According to HSE06 on r2SCAN geometries, an O atom (bonded to 1 In, 1 Ga and 1 Zn; 3.74 Å from the defect) at interstitial H (charge +1; as a hydroxyl; nearest metals Ga at 2.4 Å, Ga at 2.6 Å, In at 2.7 Å, In at 2.8 Å and Ga at 2.9 Å) in amorphous InGaZnO₄ cooled from the melt at 270 K/ps (remark: such values missed their lab check; a learned potential made the glass) has a C_Q(¹⁷O) of 5.84 MHz.

According to r²SCAN, an O atom (bonded to 1 Ga and 3 Zn; 3.10 Å from the defect) at an O vacancy holding two H (charge 0; as two H on metals; the missing O was bonded to 1 Ga and 3 Zn; nearest metals Zn at 2.0 Å, Zn at 2.1 Å, Ga at 2.6 Å, Zn at 2.8 Å and Zn at 3.3 Å) in a-In–Ga–Zn–O with cation ratio In:Ga:Zn = 1:3:6 (remark: such values missed their lab check; a learned potential made the glass) has a C_Q(¹⁷O) of 3.36 MHz and an asymmetry parameter η of the electric field gradient tensor of 0.85.

At the HSE06 on r2SCAN geometries level, an O atom (bonded to 1 In and 2 Ga; 2.98 Å from the defect) at an O vacancy (charge 0; the missing O was bonded to 1 In and 3 Ga; nearest metals Ga at 1.3 Å, In at 2.2 Å, Ga at 2.4 Å, Ga at 3.0 Å and In at 3.5 Å) in amorphous In-Ga-O with In:Ga = 1:5 (remark: such values missed their lab check; a learned potential made the glass) shows a C_Q(¹⁷O) of 4.67 MHz.

According to r²SCAN, an O atom (bonded to 4 Zn at 1.90 to 2.01 Å) in a-In–Ga–Zn–O with cation ratio In:Ga:Zn = 4:2:3 (defect-free, melt-quenched sample 1) (remark: such values missed their lab check; a learned potential made the glass) has a C_Q(¹⁷O) of -2.55 MHz and an asymmetry parameter η of the electric field gradient tensor of 0.72.